Calculated properties

Compound & Space group & Method & Heat of formation [eV/atom] \\
\hline
Bi4Sb3AsSe6Te6 & Pm & PBE+D3(BJ) & -0.25 \\